DFT results

Task: estimate the HISS result for palladium substituting for aluminum in wurtzite aluminum nitride (spin state with total moment 2 μB for defect charge -1 and 1 μB for defect charge -2) (remark: this method missed its lab check).
Answer: double acceptor level (-/2-) above E_v 3.92 eV and double acceptor level (-/2-) below E_c 2.69 eV

Task: estimate the PBEsol on r2SCAN+rVV10 geometries result for a vacuum-separated Hf0.5Zr0.5O2 (101) slab containing 5 cation planes and constructed from the tetragonal structure (space group P42/nmc) (indexed with a = 3.6 Å, b = 3.6 Å, c = 5.2 Å, Hf and Zr on alternating planes, each surface with 4 NH in place of O per 45 Å²) (remark: not checked against measurements; the bare film is only metastable).
Answer: E_sub per O replaced by NH (referenced to the clean slab, NH3 consumed, H2O formed, negative if favored) 0.940 eV